Computed values

At the DFT (r2SCAN) level, Be2ThH2 (P6/mmm) shows a theoretical density of 7.60 g cm⁻³, a formation energy with respect to competing phases of 105 meV atom⁻¹, a cohesive energy E_c of 3.93 eV/atom and a density of states at the Fermi energy of 0.11 per eV per atom.
According to DFT (r2SCAN), In3Mg3N2 (P-3m1) has a magnetic moment per atom of 0.00 μ_B/atom.
According to r²SCAN+U, NiCoF6 (P-1) has an average volume per atom of 11.3 Å^3/atom.
At the r²SCAN+D4 level, TiBr2F2 (I4/mmm) shows a magnetic moment per atom of 0.00 μ_B/atom.
At the DFT (r2SCAN) level, NbLiS2 (R3m) shows a magnetic moment per atom of 0.00 μ_B/atom.
According to r²SCAN+rVV10, Ga3Sr (Cmcm) has a theoretical density of 5.56 g cm⁻³, a formation energy with respect to competing phases of 0 meV atom⁻¹, a cohesive energy E_c of 3.29 eV/atom and a density of states at the Fermi energy of 0.28 per eV per atom.
According to DFT (r2SCAN), VLi3O4 (Pmn21) has a magnetic moment per atom of 0.00 μ_B/atom.
According to hybrid DFT (HSE06), Cu3LiNa2Se3 (Imm2) has a formation energy from the elements of -0.77 eV/atom.
According to DFT (r2SCAN), pyrite-type ZnSe2 (Pa-3) has a magnetic moment per atom of 0.00 μ_B/atom.
According to DFT (r2SCAN), TaNbB4 (Pmmm) has a magnetic moment per atom of 0.00 μ_B/atom.
According to DFT (r2SCAN), orthorhombic Ni2BaP4 has an average volume per atom of 17.6 Å^3/atom.
At the a calculation of effective masses (r²SCAN on HSE06's structure, without spin-orbit coupling) level, CuGaSi2As4 (I-42m) shows an average hole effective mass of 0.30 m0, an electron density-of-states effective mass of 0.29 m0, an electron effective mass in the lightest direction of 0.17 m0, a maximum directional electron effective mass of 0.21 m0, an energy of the next band above the CBM at the same k-point, relative to the CBM of 1.09 eV and a hole density-of-states effective mass of 0.85 m0.
According to DFT (r2SCAN), GaZn2Te2SeI (Cm) has an average volume per atom of 30.0 Å^3/atom.
According to PBE, for the best-conducting or the mean polarisation, ZnBeCu2 (P4/mmm) (wavelength: 800, thickness: 10) has a lowest plasmon energy for the most conductive or the average polarisation of 14.65 eV.
At the PBEsol, harmonic level, LuBa2CsS4 (Cmmm) shows a softest optical mode frequency at q = 0 in GGA-PBEsol (negative if unstable) of 49 1/cm, a highest zone-centre vibrational frequency in PBEsol neglecting LO–TO splitting of 255 1/cm, a lowest phonon frequency at cell-doubling q-points (PBEsol, negative if imaginary) of 37 1/cm, a PBEsol minimum phonon frequency ω_min (negative if imaginary, otherwise set to 0) of 0 1/cm, a PBEsol highest phonon frequency ω_max of 266 1/cm and an average phonon frequency (PBEsol) of 139 1/cm.
According to r²SCAN+rVV10, CsPbBiS3 (P3m1) has a static dielectric constant ε_0 of 47.5.